Simulation summary

Calculations on a S atom occupying a N lattice site in hexagonal ordered Sc2In0.5Ga0.5N (P-6m2) (substitution level 1/8) with MS-B86bl yield a DOS within ~0.4 eV of EF of 0.460 states/eV per atom.
With SCAN+rVV10, we obtain for a neutral As vacancy in SrRhAs (P63/mmc) (24-atom cell) a DOS within ~0.4 eV of EF of 0.677 states/eV per atom.
With OFR2, we obtain for Zr5CoPb3 (P63/mcm) a DOS within ~0.4 eV of EF of 0.885 states/eV per atom.
Calculations on Au4AgGa (P2/m) with HSE06 yield a DOS within ~0.4 eV of EF of 0.245 states/eV per atom.
Calculations on a Pd atom occupying a Pt lattice site (next to 8 Ag and 4 Pt) in monoclinic Ag6Pt5 (Cm) (substitution level 1/15) with PBEsol yield a DOS within ~0.4 eV of EF of 0.553 states/eV per atom.
With r2SCAN, we obtain for monoclinic Al9WNbTi (Cm) a DOS within ~0.4 eV of EF of 0.214 states/eV per atom.
With r2SCAN-L, we obtain for a neutral Al-on-Sc antisite (8-fold site) in Sc3Cu2Al (P4/mmm) (24-atom cell) a DOS within ~0.4 eV of EF of 0.683 states/eV per atom.
With HSE06, we obtain for NbPd5Zn (P4/mmm) a DOS within ~0.4 eV of EF of 0.160 states/eV per atom.
With vdW-DF-C09, we obtain for orthorhombic Co5FeMn6 (Immm) a DOS within ~0.4 eV of EF of 0.983 states/eV per atom, a spin polarisation of the electronic states near the Fermi level of 69.52 % and a maximum atom-resolved spin moment of 2.600 μ_B.
Calculations on a Co atom occupying a Pt lattice site (site 1 of 3) in orthorhombic GaZn3Pt4Sr2 (C222) (substitution level 1/12) with r2SCAN yield a DOS within ~0.4 eV of EF of 0.377 states/eV per atom.
With r2SCAN, we obtain for monoclinic Sc6Se2S3 (C2/m) a DOS within ~0.4 eV of EF of 0.523 states/eV per atom.
Calculations on a Sn atom occupying an Al lattice site in orthorhombic AlPdPt2 (Fmmm) (substitution level 1/8) with PBEsol yield a DOS within ~0.4 eV of EF of 0.560 states/eV per atom.
With r2SCAN, we obtain for the neutral Zr vacancy in tetragonal InZr4Ge (P4/mcc) (24-atom simulation cell) a DOS within ~0.4 eV of EF of 0.814 states/eV per atom.
With r2SCAN+SOC, we obtain for hexagonal InNbTaC (P-6m2) a DOS within ~0.4 eV of EF of 0.404 states/eV per atom.
Calculations on a neutral Al vacancy (4-fold site) in RhZn2Al6 (P31m) (27-atom cell) with HISS yield a DOS within ~0.4 eV of EF of 0.309 states/eV per atom.
Calculations on Bi substituting for Ti (site 2 of 2) in D024 TiPt3 (P63/mmc) (1 in 12) with r2SCAN yield a DOS within ~0.4 eV of EF of 0.524 states/eV per atom.